Within DFT (PBE), the (110) surface of NaCr2S4 [P2/m] (11.9 Å film) is found to have an avg. NN distance r_NN of 2.382 Å, a distance between the top and bottom atomic planes of the slab of 10.93 Å and a shortest nearest-neighbor distance of 2.195 Å.
The (001) surface of W2Mo [Fmmm] (20.2 Å film) was studied in DFT (PBE), where its avg. NN distance r_NN equals 2.715 Å, its distance between the top and bottom atomic planes of the slab equals 17.78 Å and its shortest nearest-neighbor distance equals 2.673 Å.
Within r2SCAN meta-GGA, the (11-20) surface of BeZrB [P-6m2] (5.1 Å film) is found to have an avg. NN distance r_NN of 2.071 Å, a distance between the top and bottom atomic planes of the slab of 3.362 Å and a shortest nearest-neighbor distance of 1.840 Å.
the (100) SiGeN2O surface [P21, #4] (9.7 Å slab) was studied in DFT (PBE), where its avg. NN distance r_NN equals 1.700 Å, its distance between the top and bottom atomic planes of the slab equals 8.185 Å and its shortest nearest-neighbor distance equals 1.623 Å.
Within DFT (PBE), the (001) surface of CoCu2 [I4/mmm] (11.2 Å film) is found to have an avg. NN distance r_NN of 2.497 Å, a distance between the top and bottom atomic planes of the slab of 9.271 Å and a shortest nearest-neighbor distance of 2.497 Å.
Within DFT (PBE), the (11-20) LiPt surface [P-6m2, #187] (5.5 Å slab) is found to have an avg. NN distance r_NN of 2.629 Å, a distance between the top and bottom atomic planes of the slab of 4.765 Å and a shortest nearest-neighbor distance of 2.552 Å.
the (11-20) InAlNSb surface [P3m1, #156] (5.8 Å slab) was studied in DFT (PBEsol), where its avg. NN distance r_NN equals 2.100 Å, its distance between the top and bottom atomic planes of the slab equals 4.957 Å and its shortest nearest-neighbor distance equals 1.797 Å.
the (10-10) hexagonal close-packed nickel surface (8.6 Å slab) was studied in DFT (PBE), where its avg. NN distance r_NN equals 2.436 Å, its distance between the top and bottom atomic planes of the slab equals 6.934 Å and its shortest nearest-neighbor distance equals 2.412 Å.
Within PBE+D3(BJ), a sheet of AlNbTe4 [P2/m, #10] (1 monolayer) is found to have an avg. NN distance r_NN of 2.765 Å, an out-of-plane distance between the outermost atoms of 3.544 Å, an a of 3.600 Å and a cell length b of 6.814 Å.
The (010) surface of GeSi4C [Imm2] (7.2 Å film) was studied in DFT (PBEsol), where its avg. NN distance r_NN equals 2.124 Å, its distance between the top and bottom atomic planes of the slab equals 6.263 Å and its shortest nearest-neighbor distance equals 1.856 Å.
the (11-20) WC-type niobium nitride surface [P-6m2, #187] (4.4 Å slab) was studied in DFT (PBEsol), where its avg. NN distance r_NN equals 2.098 Å, its distance between the top and bottom atomic planes of the slab equals 2.756 Å and its shortest nearest-neighbor distance equals 2.054 Å.
the (100) TiW3 surface [C2/m, #12] (4.5 Å slab) was studied in r2SCAN meta-GGA, where its avg. NN distance r_NN equals 2.593 Å, its distance between the top and bottom atomic planes of the slab equals 2.237 Å and its shortest nearest-neighbor distance equals 2.562 Å.
the (111) L12 LiAl3 surface (14.0 Å slab) was studied in DFT (PBE), where its avg. NN distance r_NN equals 2.815 Å, its distance between the top and bottom atomic planes of the slab equals 11.99 Å and its shortest nearest-neighbor distance equals 2.801 Å.
A sheet of hexagonal gallium telluride [P63/mmc, #194] (1 monolayer) was studied in rev-vdW-DF2, where its avg. NN distance r_NN equals 2.570 Å, its out-of-plane distance between the outermost atoms equals 5.013 Å and its a equals 4.098 Å.
The (11-20) surface of PdNiIn3 [P3m1] (8.9 Å film) was studied in DFT (PBEsol), where its avg. NN distance r_NN equals 2.641 Å, its distance between the top and bottom atomic planes of the slab equals 6.963 Å and its shortest nearest-neighbor distance equals 2.557 Å.
Within r²SCAN+D3(BJ), a sheet of BeCl2 (beryllium chloride) [P-3m1, #164] (1 monolayer) is found to have an avg. NN distance r_NN of 2.254 Å, an out-of-plane distance between the outermost atoms of 2.510 Å and an a of 3.242 Å.
Within DFT (PBEsol), a (110) film of Zr2PdZn (roughly 10 Å in thickness, outermost Pd sites occupied by Co) is found to have an avg. NN distance r_NN of 2.705 Å, an out-of-plane distance between the outermost atoms of 7.370 Å and a distance from a substituent to the closest unsubstituted atom of the slab of 2.476 Å.
the (001) NaCl-type yttrium monosulfide surface (13.8 Å slab) was studied in DFT (PBE), where its avg. NN distance r_NN equals 2.715 Å, its distance between the top and bottom atomic planes of the slab equals 11.47 Å and its shortest nearest-neighbor distance equals 2.640 Å.
Within PBE+D3(BJ), a sheet of 1T-hafnium diselenide (3-layer) is found to have an avg. NN distance r_NN of 2.668 Å, an out-of-plane distance between the outermost atoms of 15.34 Å and an average spacing between adjacent layers of 6.088 Å.
Within DFT (PBE), the (110) rock salt yttrium nitride surface [Fm-3m, #225] (5.2 Å slab) is found to have an avg. NN distance r_NN of 2.374 Å, a distance between the top and bottom atomic planes of the slab of 3.287 Å and a shortest nearest-neighbor distance of 2.359 Å.
the (100) CaZn2Si2 surface [Imm2, #44] (6.1 Å slab) was studied in DFT (PBE), where its avg. NN distance r_NN equals 2.611 Å, its distance between the top and bottom atomic planes of the slab equals 4.519 Å and its shortest nearest-neighbor distance equals 2.407 Å.
The (100) surface of TiMoCo2Si2 [Pmn21] (7.2 Å film) was studied in DFT (PBE), where its avg. NN distance r_NN equals 2.330 Å, its distance between the top and bottom atomic planes of the slab equals 5.758 Å and its shortest nearest-neighbor distance equals 2.218 Å.
Within DFT (PBE), a (110) slab of Pt (platinum) [Fm-3m, #225] (9.8 Å slab) is found to have an avg. NN distance r_NN of 2.704 Å, a distance between the top and bottom atomic planes of the slab of 8.116 Å and a shortest nearest-neighbor distance of 2.689 Å.
Within DFT (PBE), a (10-10) film of PtTe2 (platinum ditelluride) (roughly 14 Å in thickness, outermost Te sites occupied by S) is found to have an avg. NN distance r_NN of 2.607 Å, an out-of-plane distance between the outermost atoms of 11.90 Å and a distance from a substituent to the closest unsubstituted atom of the slab of 2.453 Å.
the (001) rutile tungsten dioxide surface [P42/mnm, #136] (4.1 Å slab) was studied in DFT (PBE), where its avg. NN distance r_NN equals 1.963 Å, its distance between the top and bottom atomic planes of the slab equals 2.567 Å and its shortest nearest-neighbor distance equals 1.957 Å.
Within DFT (PBE), the (0001) AgAl surface [R-3m, #166] (9.0 Å slab) is found to have an avg. NN distance r_NN of 2.786 Å, a distance between the top and bottom atomic planes of the slab of 6.675 Å and a shortest nearest-neighbor distance of 2.786 Å.
Within DFT (PBEsol), the (11-20) surface of HfTaNbC3 [P3m1] (4.8 Å film) is found to have an avg. NN distance r_NN of 2.162 Å, a distance between the top and bottom atomic planes of the slab of 3.186 Å and a shortest nearest-neighbor distance of 2.089 Å.
A sheet of 1T-TiSe2 [P-3m1] (1 layer) was studied in PBE+D3(BJ), where its avg. NN distance r_NN equals 2.549 Å, its out-of-plane distance between the outermost atoms equals 3.141 Å and its a equals 3.478 Å.
the (010) SrTaNO2 surface [Pmc21, #26] (11.5 Å slab) was studied in DFT (PBEsol), where its avg. NN distance r_NN equals 2.028 Å, its distance between the top and bottom atomic planes of the slab equals 10.57 Å and its shortest nearest-neighbor distance equals 1.789 Å.
A (100) slab of WP2 (tungsten diphosphide) [C2/m, #12] (3.7 Å slab) was studied in DFT (PBE), where its avg. NN distance r_NN equals 2.440 Å, its distance between the top and bottom atomic planes of the slab equals 1.935 Å and its shortest nearest-neighbor distance equals 2.434 Å.
Within DFT (PBE), the (010) ZrPtSi surface [Pnma, #62] (3.9 Å slab) is found to have an avg. NN distance r_NN of 2.575 Å, a distance between the top and bottom atomic planes of the slab of 2.384 Å and a shortest nearest-neighbor distance of 2.493 Å.
the (11-20) WZ aluminum arsenide surface (12.0 Å slab) was studied in DFT (PBEsol), where its avg. NN distance r_NN equals 2.435 Å, its distance between the top and bottom atomic planes of the slab equals 10.44 Å and its shortest nearest-neighbor distance equals 2.403 Å.